HSE06 ΔSCF on r²SCAN+rVV10 geometries run on amorphous InGaZnO4 with 6.9 OH per nm², surface Ga atom (bonded to 4 O, and to N of the adsorbate; 0.8 Å below the adsorbate-free surface's top heavy atom) beside intact adsorbed Ti(NMe2)4, coverage 0.86 per nm² (remark: its lab check passed, but had no case like this; one small patch, and a learned potential made the glass; the surface is metastable, as it has a lower form; its calibration, in a metal, may not carry over) finished: Ga 2p3/2 BE (vs. E_vac of the adsorbate-free surface, one-point calibration to experiment) = 1121.81 eV